crystal, space group, system, expt., method, formation energy [eV/atom]
intermetallic MnAl2Sn, P4_2/mnm, spin-restricted, -, r²SCAN, 0.07
Sn2MoO4 (tin molybdenum oxide), P4_2/m, -, -, HSE06+D3, -1.52
Ca2CoFe2N3 (calcium cobalt iron nitride), Immm, -, -, r²SCAN, -0.46
Pt2ZrSe4, R-3m, -, -, r²SCAN+rVV10, -0.84
IrMo3Te5 (iridium molybdenum telluride), P-1, -, -, r²SCAN+rVV10, -0.27
CaNF, C2/m, -, -, r²SCAN, -2.42
CeNi, Fd-3m, no spin, "CeNi (CrB type, Cmcm): formation enthalpy = -60.6 kJ/mol", r²SCAN, -0.09
MgBeO2, R-3m, -, -, r²SCAN, -2.62
Ge3O5, P2_1/c, -, -, r²SCAN, -1.54
Cr4SeS5, P1, -, -, r²SCAN+rVV10, -1.02
SnIr2O6, R-3m, -, -, r²SCAN+rVV10, -1.01
MgZn2Se3 (magnesium zinc selenide), Cmc2_1, -, -, r²SCAN, -1.05